First-principles data

We ran DFT-r2SCAN on Ag2MgSnSe4 in P-42m and found that its shear modulus is 13 GPa and its Young's modulus is 36 GPa.
When Li4Ni(PO4)2 in No. 14 is calculated with r2SCAN+U, the shear modulus is 29 GPa and the Young's modulus is 72 GPa.
Experiment gives Ca3Al2O6 (Pa-3) a Young's modulus of 145 GPa. We ran DFT-r2SCAN on Ca3Al2O6 in No. 139 and found that its shear modulus is 79 GPa and its Young's modulus is 202 GPa.
When Li2SnSe3 in No. 36 is calculated with r2SCAN+rVV10, the shear modulus is 12 GPa and the Young's modulus is 32 GPa.
When chalcopyrite CdSnSb2 is calculated with DFT-r2SCAN, the shear modulus is 20 GPa and the Young's modulus is 52 GPa.
We ran DFT-r2SCAN on BaSrZrNbO6 in No. 216 and found that its shear modulus is 92 GPa and its Young's modulus is 235 GPa.
We ran DFT-r2SCAN on Ga2VO4 in No. 74 and found that its shear modulus is 80 GPa and its Young's modulus is 212 GPa.
We ran DFT-r2SCAN on Y3Pd20P6 in No. 225 and found that its shear modulus is 39 GPa and its Young's modulus is 109 GPa.
When Sc3IrAl3Si2 in P-62m is calculated with DFT-r2SCAN, the shear modulus is 89 GPa and the Young's modulus is 214 GPa.
When Mg2IrIn in No. 216 is calculated with DFT-r2SCAN, the shear modulus is 27.7 GPa and the Young's modulus is 76.7 GPa.
We ran DFT-r2SCAN on Ni3GeS4 in No. 5 and found that its shear modulus is 37 GPa and its Young's modulus is 97 GPa.
When LaMg4Zn2 in No. 58 is calculated with DFT-r2SCAN, the shear modulus is 21 GPa and the Young's modulus is 54 GPa.
When YBiV2O8 in No. 119 is calculated with DFT-r2SCAN, the shear modulus is 45 GPa and the Young's modulus is 121 GPa.
We ran DFT-r2SCAN on TaIr8 in No. 139 and found that its shear modulus is 218 GPa and its Young's modulus is 543 GPa.
We ran DFT-r2SCAN on Ti5Al2C3 in No. 166 and found that its shear modulus is 132 GPa and its Young's modulus is 310 GPa.
We ran DFT-r2SCAN on ZrTiC in No. 74 and found that its shear modulus is 76 GPa and its Young's modulus is 192 GPa.
When Cd5Te4Se in No. 160 is calculated with r2SCAN+rVV10, the shear modulus is 14 GPa and the Young's modulus is 37 GPa.
Measurements on VN (Fm-3m) find a shear modulus of 159 GPa (isotropic average). Measurements on VN (NaCl type, Fm-3m) find a Young's modulus of 357 GPa. When WC-type VN is calculated with DFT-r2SCAN, the shear modulus is 278.9 GPa and the Young's modulus is 664 GPa.
Experimentally, AlB2 (P6/mmm) has a Young's modulus of 500 GPa (single crystal, platelets, tensile, in platelet plane). We ran r2SCAN+rVV10 on AlB2 in P6/mmm and found that its shear modulus is 128 GPa and its Young's modulus is 315 GPa.
When InSiS3 in R-3 is calculated with r2SCAN+rVV10, the shear modulus is 21 GPa and the Young's modulus is 53 GPa.
We ran DFT-r2SCAN on U2IrC2 in No. 139 and found that its shear modulus is 60 GPa and its Young's modulus is 163 GPa.
We ran DFT-r2SCAN on ScFeSi in No. 62 and found that its shear modulus is 70 GPa and its Young's modulus is 173 GPa.
We ran r2SCAN+rVV10 on Ca3Al2As4 in No. 15 and found that its shear modulus is 35 GPa and its Young's modulus is 88 GPa.
When Mg2Sn2SbP3 in No. 5 is calculated with r2SCAN+rVV10, the shear modulus is 26 GPa and the Young's modulus is 67 GPa.